DFT results

r2SCAN+rVV10 run on AgFeCl5(10-2) surface (space group C2/c) finished: surface energy = 0.22 J/m2